Simulation summary

BaSeF (space group Cmce) by HSE06 -> calculated band gap 2.01 eV
Nb3Au (space group Pm-3n), (221) surface by r2SCAN+rVV10 -> work function 4.04 eV